DFT results

With HSE, we obtain for Ba1 Cu1 Sc1 Se3 (Cmcm) a computed band gap of 1.49 eV. Calculations on Ba1 N3 Ru1 (Pmc2_1) with mBEEF yield a computed band gap of 0.00 eV. With HSE, we obtain for Ag3 As2 Cs1 Rb2 (R-3m) (ε_biax = -4.5% in the (0001) plane, all other strains zero) a computed band gap of 1.75 eV. With HSE, we obtain for Li1 Mo1 O4 Rb1 (P31c) a computed band gap of 6.21 eV.